Calculated properties

monoclinic RbKZnPb intermetallic (P2_1/m), carriers: electrons by PBEsol, with the gap widened to HSE06's => electronic dielectric constant with a scissor shift to the HSE06 band gap 11.2, static dielectric constant with the band gap corrected to the HSE06 value 16.5